WMoRu₂ (Pmm2, No. 25) / r²SCAN / mass per unit volume: 13.58 g/cm^3 / energy above the lowest-energy combination of other phases: 187 meV per atom / cohesive energy of the solid: 6.39 eV per atom / electronic density of states at the Fermi level N(E_F): 0.71 per eV per atom
zinc-blende GeSi (F-43m, No. 216) / r²SCAN / magnetic moment per atom: 0.0 μ_B/atom
LaPdAs (P6₃/mmc, No. 194) / r²SCAN / mean atomic volume: 22 Å3/atom
LiBePO₄ (Pna2₁, No. 33) / r²SCAN / heat of formation: -2.7 eV per atom
C₅H₇S₂Cl (C2/c, No. 15) / r²SCAN+D4 / heat of formation: -0.1 eV per atom
LiSbO₃ (C2/m, No. 12) / PBE / calculated band gap E_g: 2.7 eV
Ag₂MnO₃ (R-3m, No. 166) / r²SCAN+U / heat of formation: -0.9 eV per atom
HfMoO₄(TeO₃) (P-1, No. 2) / r²SCAN+D4 / heat of formation: -2.3 eV per atom